compound & symmetry & theory & remark & E$_f$ [eV/atom] \\
\hline
Zn2GeSiBiSb3 & P1 & r²SCAN & - & 0.01 \\
InGa$_3$AlAs$_5$ & R3m, rhombohedral & PBEsol & - & -0.30 \\
BaSrCo2Ga2Sn4 & Amm2 & rMS-RPBEl & doubtful: it includes the strain energy of another functional's geometry & -0.35 \\
TaCuAl$_2$ & P4/mmm, tetragonal & HSE06 & doubtful: it includes the strain energy of another functional's geometry & -0.31 \\
CaLaS$_2$ & R-3m, rhombohedral & SCAN & doubtful: it includes the strain energy of another functional's geometry & -2.42 \\
MgCdSn2As4 & I-4 & SevenNet-l3i5 (machine-learned potential) & - & -0.23 \\
LaAgZnGa$_2$ & I-4m2, tetragonal & LAK & doubtful: it includes the strain energy of another functional's geometry & -0.47 \\
ScGa$_2$AlN$_4$ & I-4, tetragonal & RPA@r2SCAN & - & -1.07 \\